Computed values

With DFT-r2SCAN, we obtain for NaLiGeTeO6 (R3) a lattice constant a of 5.066 angstrom and a lattice parameter c of 15.39 angstrom. Calculations on As on the Si site in alpha-MoSi<sub>2</sub> (I4/mmm, no. 139) (substitution level 1/18) with DFT-PBE yield a lattice constant a of 3.229 angstrom, a lattice parameter c of 7.893 angstrom, an avg. dopant–NN distance (10 neighbors) of 2.662 angstrom and a change in average atomic volume of 0.957 %. With DFT-PBE, we obtain for Cd substituting for Al (next to 8 Al, 1 Nb, 1 Ta and 2 Ti) in TiTaNbAl9 (Fmm2) (1 in 27) a lattice constant a of 5.460 angstrom, a b lattice parameter of 8.643 angstrom, a lattice parameter c of 16.42 angstrom, an avg. dopant–NN distance (12 neighbors) of 2.879 angstrom and a change in average atomic volume of 1.153 %. With DFT-PBEsol, we obtain for InAu2Bi (P-6m2) a lattice constant a of 4.404 angstrom, a lattice parameter c of 5.611 angstrom, a density of 12.64 g cm⁻³, an average nearest-neighbor distance ⟨d<sub>NN</sub>⟩ of 2.823 angstrom and a minimum distance between any two atoms of 2.742 angstrom. Calculations on rhombohedral Ga1 N2 Sc1 (R-3m, no. 166) (+1% in-plane biaxial strain, (0001)-oriented (pseudocubic {111})) with DFT-PBE yield a lattice constant a of 3.173 angstrom and a lattice parameter c of 14.88 angstrom. Calculations on InAlN2 (Pna21) with DFT-r2SCAN yield a lattice constant a of 5.715 angstrom, a b lattice parameter of 6.647 angstrom, a lattice parameter c of 5.362 angstrom, a density of 5.538 g cm⁻³, an average nearest-neighbor distance ⟨d<sub>NN</sub>⟩ of 1.954 angstrom and a minimum distance between any two atoms of 1.881 angstrom. Calculations on rhombohedral C4 Ge2 Si5 Sn1 (R3, no. 146) with DFT-r2SCAN yield a lattice constant a of 5.938 angstrom and a lattice parameter c of 16.91 angstrom. Calculations on Bi on the S site in trigonal Ge2 S1 Se2 Sn1 (P3m1, no. 156) (substitution level 1/4) with DFT-PBEsol yield a lattice constant a of 3.945 angstrom, a lattice parameter c of 10.27 angstrom, an avg. dopant–NN distance (6 neighbors) of 2.936 angstrom and a change in average atomic volume of 2.741 %. Calculations on cubic Al4 Cd1 O8 Zn1 (F-43m, no. 216) with DFT-r2SCAN yield a lattice constant a of 8.244 angstrom. Calculations on Ta substituting for Nb in TiNbN2 (I41/amd) (25% Ta) with DFT-r2SCAN yield a lattice constant a of 4.331 angstrom, a lattice parameter c of 8.666 angstrom, an avg. dopant–NN distance (6 neighbors) of 2.157 angstrom and a change in average atomic volume of -0.009 %. Calculations on Ge on the Ga site in trigonal Al5 Ga1 N6 (P3m1, no. 156) (substitution level 1/4) with DFT-PBEsol yield a lattice constant a of 3.129 angstrom, a lattice parameter c of 15.13 angstrom, an avg. dopant–NN distance (4 neighbors) of 1.948 angstrom and a change in average atomic volume of 0.726 %. With DFT-PBEsol, we obtain for trigonal Si1 Sn5 (P-3m1, no. 164) a lattice constant a of 4.503 angstrom and a lattice parameter c of 22.00 angstrom. With DFT-PBEsol, we obtain for Se on the As site in monoclinic As1 Ga2 P1 (Cm, no. 8) (-0.75% (11-20) biaxial strain ({110} of the parent cubic lattice), 25% Se-doped) a lattice constant a of 6.743 angstrom, a b lattice parameter of 3.990 angstrom, a lattice parameter c of 6.745 angstrom, an avg. dopant–NN distance (4 neighbors) of 2.523 angstrom and a change in average atomic volume of 1.315 %. Calculations on trigonal C2 Si1 V1 (P3m1, no. 156) with DFT-PBEsol yield a lattice constant a of 3.105 angstrom, a lattice parameter c of 10.33 angstrom, a density of 3.968 g cm⁻³, an average nearest-neighbor distance ⟨d<sub>NN</sub>⟩ of 1.896 angstrom and a minimum distance between any two atoms of 1.881 angstrom. With DFT-PBE, we obtain for A15 Ta<sub>3</sub>Sb a lattice constant a of 5.299 angstrom. In experiments on Ta3Sb (Pm-3n), a = 5.26 Å (A15). With DFT-PBEsol, we obtain for rhombohedral S1 Zn1 (R3m, no. 160) (with -1% equibiaxial strain applied parallel to (111)) a lattice constant a of 3.748 angstrom and a lattice parameter c of 9.337 angstrom. In the lab, unstrained S1 Zn1 (matraite (gamma), R3m) shows a = 3.8, c = 9.4 Å.